formula; case; method; remark; energy of mixing from MoSSe and MoTeSe as such sheets [meV/atom]
ordered MoTe0.25S0.75Se; freestanding sheet; LDA; doubtful: it includes the strain energy of another functional's geometry; 4.150